{"formula": "a C vacancy near the interface of SiO2 on 4H-SiC(11-20)", "case": "3.8 Å into the 4H-SiC from interface 1, at a site bonded to 4 Si", "xc": "HISS", "remark": "one site in one model; shallow levels aren't counted", "q(E_F = E_VBM), 4H-SiC [e]": 2, "lowest-formation-energy charge state at the 4H-SiC conduction band minimum [e]": -2}